Computed values

We ran HSE on the (110) surface of IrRhZnSn (F-43m) (4.4 Å film) (remark: doubtful) and found that its density of electronic states g(E) within roughly 0.2 eV on either side of the Fermi level is 0.420 states/eV per atom.
We ran HSE on a cubic Rh-Ni-Sn compound Rh2NiSn(110) slab (Fm-3m, No. 225) (film thickness 6.5 Å) and found that its density of electronic states g(E) within roughly 0.2 eV on either side of the Fermi level is 0.213 states/eV per atom, its spin polarization near the Fermi level is 44.49 % and its maximum local spin moment is 1.379 μB.
We ran SCAN+rVV10 on a (010)-oriented surface of orthorhombic ytterbium platinum germanide (YbPtGe) (Pnma, No. 62) (film thickness 4.4 Å) and found that its density of electronic states g(E) within roughly 0.2 eV on either side of the Fermi level is 0.544 states/eV per atom.
When a (110)-oriented surface of tetragonal yttrium niobium nitride (Y4NbN5) (I4, No. 79) (film thickness 10.6 Å) is calculated with r²SCAN+SOC, the density of electronic states g(E) within roughly 0.2 eV on either side of the Fermi level is 0.353 states/eV per atom.
When orthorhombic barium copper oxide (Ba2Cu3O5) (Immm, No. 71) is calculated with BEEF-vdW, the density of electronic states g(E) within roughly 0.2 eV on either side of the Fermi level is 0.303 states/eV per atom.
When a trigonal Sr-Ca-La compound Sr2Ca4La(11-20) slab (P3m1, No. 156) (film thickness 5.8 Å) is calculated with r²SCAN (remark: doubtful), the density of electronic states g(E) within roughly 0.2 eV on either side of the Fermi level is 1.440 states/eV per atom.
We ran r²SCAN on the (110) surface of Fe4Pt5Ni (P4/mmm) (7.6 Å film) and found that its density of electronic states g(E) within roughly 0.2 eV on either side of the Fermi level is 0.867 states/eV per atom, its spin polarization near the Fermi level is -63.24 % and its maximum local spin moment is 3.495 μB.
We ran HSE on a (100)-oriented surface of tetragonal europium nickel germanide (EuNiGe3) (I4mm, No. 107) (film thickness 4.3 Å) (remark: doubtful) and found that its density of electronic states g(E) within roughly 0.2 eV on either side of the Fermi level is 0.410 states/eV per atom.
We ran HSE12s on TiFePt2 (I4/mmm) and found that its density of electronic states g(E) within roughly 0.2 eV on either side of the Fermi level is 0.296 states/eV per atom, its spin polarization near the Fermi level is -9.64 % and its maximum local spin moment is 3.584 μB.
When a rhombohedral Ru-Rh-Co-Al compound Ru2RhCoAl4(11-20) slab (R3m, No. 160) (film thickness 4.2 Å) is calculated with WC, the density of electronic states g(E) within roughly 0.2 eV on either side of the Fermi level is 0.914 states/eV per atom, the spin polarization near the Fermi level is -31.69 % and the maximum local spin moment is 1.321 μB.
When a rhombohedral Co-Cu compound CoCu(0001) slab (R-3m, No. 166) (film thickness 16.4 Å) is calculated with GGA-PBEsol, the density of electronic states g(E) within roughly 0.2 eV on either side of the Fermi level is 0.594 states/eV per atom, the spin polarization near the Fermi level is -42.52 % and the maximum local spin moment is 1.641 μB.
When a (110)-oriented film of Au-Cu-Bi compound Au5CuBi4 (thickness ~12 Å, P replacing the outermost Bi atoms) is calculated with r²SCAN, the density of electronic states g(E) within roughly 0.2 eV on either side of the Fermi level is 0.382 states/eV per atom.
We ran HSE on a rhombohedral Ni-Au-In compound Ni3Au2In2(0001) slab (R-3m, No. 166) (film thickness 20.0 Å) and found that its density of electronic states g(E) within roughly 0.2 eV on either side of the Fermi level is 0.359 states/eV per atom.
We ran r²SCAN on an orthorhombic La-Sc-Ga compound LaSc2Ga4(100) slab (Immm, No. 71) (film thickness 10.2 Å) and found that its density of electronic states g(E) within roughly 0.2 eV on either side of the Fermi level is 0.756 states/eV per atom.
When a hexagonal Mg4Ir2GeSi(11-20) slab (P-6m2, No. 187) (film thickness 6.3 Å) is calculated with r²SCAN+SOC (remark: doubtful), the density of electronic states g(E) within roughly 0.2 eV on either side of the Fermi level is 0.487 states/eV per atom.
We ran GGA-PBEsol on TiPdSi (P-62m) and found that its density of electronic states g(E) within roughly 0.2 eV on either side of the Fermi level is 0.556 states/eV per atom, its G_VRH is 88.07 GPa, its VRH Young's modulus is 227.4 GPa, its elastic constant C11 is 294.3 GPa, its elastic constant C12 is 119.3 GPa and its elastic constant C13 is 141.9 GPa.